{"formula": "MgCrPuO6", "sg": "P-31c", "xc": "r2SCAN+U", "enthalpy of formation [eV per atom]": -2.42}
{"formula": "Mg2Au4ZnAl", "sg": "R-3m", "xc": "r²SCAN", "enthalpy of formation [eV per atom]": -0.46}
{"formula": "Ti6Pt7Ga16", "sg": "Fm-3m", "xc": "r²SCAN", "enthalpy of formation [eV per atom]": -0.59}
{"formula": "Sr2Au6ZnSi", "sg": "R-3m", "xc": "r²SCAN", "enthalpy of formation [eV per atom]": -0.52}
{"formula": "CoPdP2O7", "sg": "C2", "xc": "r2SCAN+U", "enthalpy of formation [eV per atom]": -1.89}
{"formula": "Cs3TmBi2S6", "sg": "C2/m", "xc": "r2SCAN+rVV10", "enthalpy of formation [eV per atom]": -1.35}
{"formula": "NaUBr6", "sg": "C2/c", "xc": "r2SCAN+rVV10", "enthalpy of formation [eV per atom]": -1.53}
{"formula": "BaTaN2", "sg": "Cmce", "xc": "r²SCAN", "enthalpy of formation [eV per atom]": -1.25}
{"formula": "orthorhombic MnNiGe", "sg": "Pnma", "xc": "r²SCAN", "enthalpy of formation [eV per atom]": -0.32}
{"formula": "C6H10CuLi2O11", "sg": "P-1", "xc": "r2SCAN+rVV10", "enthalpy of formation [eV per atom]": -1.08}
{"formula": "BaMgAu2", "sg": "Pnma", "xc": "r²SCAN", "enthalpy of formation [eV per atom]": -0.73}
{"formula": "Al4Pu4O11", "sg": "Pm", "xc": "r2SCAN+U", "enthalpy of formation [eV per atom]": -3.35}
{"formula": "C8H4F6N4Zn", "sg": "P64", "xc": "r2SCAN+rVV10", "enthalpy of formation [eV per atom]": -0.68}
{"formula": "La5Ag2Sn", "sg": "I4/mcm", "xc": "r²SCAN", "enthalpy of formation [eV per atom]": -0.40}
{"formula": "UNpN2", "sg": "R-3m", "xc": "r²SCAN", "enthalpy of formation [eV per atom]": -1.55}
{"formula": "Mn4Pd5Zn", "sg": "P4/mmm", "xc": "r²SCAN", "enthalpy of formation [eV per atom]": -0.56}